Simulation summary

Crystal & Symmetry & Method & Result \\
\hline
HfAgB & P-3m1 & DFT (r2SCAN) & real dielectric function ε$_{1}$(633 nm) -9.8; ε″(633 nm) 17 \\
La$_{2}$Pt$_{4}$Al$_{5}$ & Fmmm & DFT (r2SCAN) & 5d-projected local density of states at the Fermi level per eV per lanthanum atom 0.44; 4f-projected local density of states at the Fermi level per eV per lanthanum atom 0.070; 5d-projected local density of states at the Fermi level per eV per platinum atom 0.19; 3p-projected local density of states at the Fermi level per eV per aluminum atom 0.29 \\
BaScMg2 & P4/mmm & DFT (r2SCAN) & product of resistivity and electron mean free path along the least favourable axis 23.7 ×10⁻¹⁶ Ω m²; charge-current spin polarization P$_{j}$ -10 % \\
TaRh$_{3}$Zn$_{2}$ & P4/mmm & DFT (r2SCAN) & reflectivity at 450 nm 47 %; reflectivity at 550 nm 46 %; reflectivity at 633 nm 49 %; reflectivity at 650 nm 50 % \\